DFT results

1. YAu2Al2 (space group I4/mmm, tetragonal): PBEsol average volume per atom 19.3 Å3/atom
2. CaGe2Te3 (space group Immm, orthorhombic): PBEsol average volume per atom 27.8 Å3/atom
3. Ti2MoCu (space group Fm-3m, cubic): AM05 average volume per atom 14.5 Å3/atom
4. TaW3Si8 (space group Pmmm, orthorhombic): MACE-MPA-0 (machine-learned potential) ΔHf -0.38 eV per atom
5. Hf2ZrTaN4 (space group P3m1, trigonal): PBEsol ΔHf -1.70 eV per atom
6. Y2ZnGeO6 (space group R-3, rhombohedral): r²SCAN ΔHf -2.79 eV per atom
7. Ba3SrNb2O9 (space group P-3m1, trigonal), (10-10)-plane biaxial strain: -1.5%: SevenNet-0 (machine-learned potential) energy relative to the unstrained structure 3.437 meV per atom, direction-averaged in-plane stress σip (positive for tension) -2.239 GPa
8. InAl2N3 (space group P-3m1, trigonal), +1% strain applied along the [1-100] axis: PET-OMat-S (machine-learned potential) average volume per atom 10.0 Å3/atom
9. TiNb3Si8 (space group Cm, monoclinic): r²SCAN average distance from Nb to its 10 nearest neighbors 2.705 angstrom, average distance from Ti to its 10 nearest neighbors 2.677 angstrom
10. MgNi2In (space group P4/mmm, tetragonal): HSE06 ΔHf -0.24 eV per atom
11. ScRhIr2 (space group P4/mmm): r²SCAN+rVV10 computed band-gap energy 0.00 eV
12. D03 Fe3Ge, (110) in-plane biaxial strain of +3%, no out-of-plane cell relaxation: PBEsol (remark: without LO-TO splitting) highest Γ-point phonon frequency 254 cm⁻¹